Calculated properties

Within HSE06 + spin-orbit coupling, monoclinic AuSn2As3 (Cc) is found to have an intrinsic carrier concentration at 300 K of 2.6e+19 cm⁻³, an intrinsic carrier concentration at 600 K of 4.7e+19 cm⁻³ and an intrinsic carrier concentration at 900 K of 7.8e+19 cm⁻³. orthorhombic AgBi2InS5 (Cmc21) was studied in r2SCAN + spin-orbit coupling (remark: The undoped crystal's own electrons and holes change the coefficient by 10 μV/K or more up to 10¹⁸ per cm³ at 900 K, and the second set's often at heavier doping and lower temperature too. Those values hang on the gap, and on giving electrons and holes the same relaxation time. r2SCAN usually makes a gap too narrow. HSE06 gives these bands a gap of 1.51 eV), where its intrinsic carrier concentration at 600 K equals 9.3e+15 cm⁻³ and its intrinsic carrier concentration at 900 K equals 4.7e+17 cm⁻³. Within r2SCAN + spin-orbit coupling, monoclinic Ag2HgSnTe2Se2 (C2) (remark: The undoped crystal's own electrons and holes change the coefficient by 10 μV/K or more up to 10¹⁹ per cm³ at 300 K, up to 10¹⁹ at 600 K and up to 10²⁰ at 900 K, and the second set's often at heavier doping and lower temperature too. Those values, of which some even have their sign reversed, hang on the gap, and on giving electrons and holes the same relaxation time. r2SCAN usually makes a gap too narrow. HSE06 gives these bands a gap of 0.32 eV) is found to have an intrinsic carrier concentration at 300 K of 7.4e+17 cm⁻³, an intrinsic carrier concentration at 600 K of 4.5e+18 cm⁻³ and an intrinsic carrier concentration at 900 K of 1.5e+19 cm⁻³. Within r2SCAN + spin-orbit coupling, Ta3AlC2 MAX phase (remark: The undoped crystal's own electrons and holes change the coefficient by 10 μV/K or more up to 10²⁰ per cm³ at 300 K, up to 10²¹ at 600 K and up to 10²¹ at 900 K, and the second set's often at heavier doping and lower temperature too. Those values, of which some even have their sign reversed, hang on the overlap, and on giving electrons and holes the same relaxation time. r2SCAN can close a real gap. HSE06 gives these bands no gap) is found to have an intrinsic carrier concentration at 300 K of 1.3e+20 cm⁻³, an intrinsic carrier concentration at 600 K of 2.1e+20 cm⁻³ and an intrinsic carrier concentration at 900 K of 3.7e+20 cm⁻³. rhombohedral KPrTe2 (R-3m) was studied in HSE06, where its intrinsic carrier concentration at 900 K equals 1.1e+15 cm⁻³. Within HSE06 + spin-orbit coupling, monoclinic In4SiS4 (Cc) is found to have an intrinsic carrier concentration at 600 K of 1.5e+15 cm⁻³ and an intrinsic carrier concentration at 900 K of 1.4e+17 cm⁻³. orthorhombic Cu2ZnSnTe2Se2 (Fmm2) was studied in HSE06 + spin-orbit coupling, where its intrinsic carrier concentration at 300 K equals 7.9e+16 cm⁻³, its intrinsic carrier concentration at 600 K equals 1.9e+18 cm⁻³ and its intrinsic carrier concentration at 900 K equals 7.8e+18 cm⁻³. Within HSE06 + spin-orbit coupling, orthorhombic IrGa2 (Cmcm) is found to have an intrinsic carrier concentration at 300 K of 7.3e+21 cm⁻³, an intrinsic carrier concentration at 600 K of 7.3e+21 cm⁻³ and an intrinsic carrier concentration at 900 K of 7.3e+21 cm⁻³.